With LDA, we obtain for the (110) surface plane of zinc-blende GaN [F-43m, No. 216] (11.0 Å thin film) a specific surface energy of 2.18 J/m^2.
Calculations on the (11-20) surface plane of YCd2 [P6/mmm, No. 191] (5.0 Å thin film) with PET-OMat-S (machine-learned potential) yield a specific surface energy of 0.85 J/m^2.